Computed values

At the HISS level, ZnCd4SSe4 (Imm2) shows a theoretical smallest direct gap of 2.065 eV.
At the revTPSS level, Y2Sc2AlN5 (R3m) (remark: doubtful: the gap is so narrow that the bands may be crossed or inverted) shows a theoretical smallest direct gap of 0.970 eV.